Q: What does HSE06+D3 give for a two-dimensional (2D) nanosheet of tritin tetraoxide (P21/c) (2 layers)?
A: The ionization potential is 5.51 eV.

Q: What does HSE06+D3 give for a two-dimensional (2D) nanosheet of Sn3S4Se2 (R3) (3 layers) (remark: doubtful)?
A: The ionization potential is 6.56 eV.

Task: estimate the HSE06 result for a (110) slab of CaLi2I4 (C2/m) (4.3 Å film).
Answer: ionization potential 7.06 eV

Q: What does r2SCAN+rVV10 give for a two-dimensional (2D) nanosheet of CdPb2O2Cl2 (C2/m) (2 layers)?
A: The ionization potential is 6.04 eV.

Task: estimate the LDA result for the (010) surface of CdTe (Pbca) (9.2 Å film).
Answer: ionization potential 5.64 eV
When CdTe (F-43m) is measured, the ionisation energy is 5.8 eV.

Task: estimate the PBEsol result for a (11-20) slab of Al2Ga3P2Sb3 (R3m) (4.1 Å film).
Answer: ionization potential 5.25 eV

Q: What does HISS give for a (001) slab of AuCsSe3 (C2/c) (10.6 Å film)?
A: The ionization potential is 5.80 eV.

Q: What does r2SCAN give for a (010) slab of HgCd3SeTe3 (Cm) (4.5 Å film)?
A: The ionization potential is 5.61 eV.